Calculated properties

[LAK ΔSCF on r²SCAN geometries] amorphous Ga₂O₃ (a-Ga₂O₃), O atom (neighbours Ga at 1.84 Å (which has 4 O), Ga at 1.85 Å (4 O), Ga at 2.13 Å (5 O)), defect-free quenched configuration #7 (remark: not checked against measurements; a learned potential made the glass): core-level O 1s binding-energy shift (relative to its element's mean in the defect-free film) = -0.08 eV
[DFT-PBEsol] single Re atom adsorbed on clean GaN(10-10) (remark: the same calculation in r2SCAN+rVV10 missed its lab check on metal adatoms; the adatom is metastable, as it's lower once it enters or rearranges the surface): adsorption energy from the free atom (negative if bound) = -4.003 eV
[HISS + one-dimensional multiphonon theory with HSE06 coupling] 4H-SiC (P63mc), Sc on Si's site next to a vacancy of Si, on the quasi-cubic site of Si and the quasi-cubic site of Si, net spin 2 μB at charge -1 and 3 μB at charge -2, in a metastable form at charge -2 (remark: the same atoms are lower as another defect; the spin is unsure; a lower electronic state was found; the pair isn't bound at some charges; the carrier changes its orbital on the way; one vibration describes it poorly; such values missed their lab check badly, and real capture can be far faster): direct multiphonon capture cross-section at 300 K (electron capture at charge -1) = 1e-18 cm²
[ωB97X-D3(BJ)] gaseous Ti(OMe)4(AsH3)⁺, doublet, in loosely held pieces, cation of: (arsine)tetramethoxotitanium: shortest Ti-O distance = 1.744 Å, Ti-As distance = 4.595 Å
[a mean-field microkinetic model on r²SCAN+rVV10//rev-vdW-DF2 (worse than guessing on published processes)] Ti₅Si₃ thermal ALD (Ti(CH₃CH(CH₃)O)4 pulse, then Si₃H₈ pulse) on the Si/Ti-terminated (0001) face of Ti₅Si₃, doses: 10 Pa for 2 s then 100 Pa for 10 s, with 5 s purges (remark: this model missed its lab check; the model has no sink for the precursor's carbon, so any that stays limits growth; no growth of Ti5Si3, with solid SiO2 favoured; that may be false, as this functional puts deposition too far uphill; not yet steady): net Si growth per cycle (200 °C) = 0.00 atoms/nm², net Ti growth per cycle (200 °C) = 0.00 atoms/nm²
[r²SCAN-D4//ωB97X-D3(BJ)] product complex of the gas-phase ligand exchange Ti(CH3CH(CH3)O)4 + Si2H6 → TiH(CH3CH(CH3)O)3 + CH3CH(CH3)OSiH2SiH3, spin multiplicity 1 (remark: not checked against measurements): enthalpy at 298 K relative to the separated reactants = 29.3 kJ/mol
[DFT-r2SCAN] Al₂Sc intermetallic (Fd-3m, cubic), freestanding (111) thin film (t = 1.53 nm), atomic layers: 13, termination: Al on Sc (both faces), unrelaxed first interlayer spacing: 1.64 Å, temperature: 300 K, current direction: [10-1] (remark: not checked against measurements): ballistic conductance per width = 7.79 G₀/nm, ballistic conductance per cross-sectional area = 0.395 ×10¹⁵ S/m², ratio to the bulk's ballistic conductance per area = 0.726, ratio to the bulk's conductivity (at the same constant relaxation time) = 0.623
[DFT-r2SCAN] tin (I4₁/amd, tetragonal), β-tin-type (A5) structure, tensile loading along [100] with all remaining stresses relaxed to zero (remark: not checked against measurements; the functionals may not fail in the same way; the crystal gives way abruptly): engineering tensile strain at the peak stress = 4.7 %